Compound; Symmetry; Functional; Result
orthorhombic yttrium tungstate; -; hybrid DFT (HSE06); volume per atom 21.2 Å³ per atom
PrPa15N16; Im-3m; DFT (PBEsol); ΔH_f -1.73 eV atom⁻¹